Simulation summary

* second intermediate in the aqueous cleavage of the Si-Si bond of Si(OH)3-Si(SiH3)(GeH3)2 (a cluster model of SiGe) by water, 3 further explicit waters, in pure water, associative path; at this point: with the bond broken and a new group on the center: ωB97M-V/SMD//B3LYP-D4 partial charge on the central Si from IAO population analysis 1.96 e, IAO-derived partial atomic charge on the Si being displaced -0.45 e
* third transition state in the aqueous cleavage of the Si-Si bond of Si(SiH3)2F-SiH3 (a cluster model of silicon) by F⁻ with NH4⁺, 3 further explicit waters, etchant at 1 mol/L, its parts already together, associative path; at this point: Si-O forms and H transfer: ωB97M-V/SMD//B3LYP-D4 partial charge on the central Si from IAO population analysis 1.15 e, IAO-derived partial atomic charge on the Si being displaced -0.13 e, WBI of the forming Si–O bond 0.29